{"formula": "α-molybdenum(IV) telluride", "case": "Ti replacing Mo", "xc": "r2SCAN+rVV10", "d_min(Ti–Te), q = -1 [Å]": 2.73, "Ti dopant offset from the lattice site at q = -1 [Å]": 0.02}